Hg4Pt (Im-3m) | r2SCAN meta-GGA | Fermi-level density of states g(EF) in the presence of SOC: 0.21 per eV per atom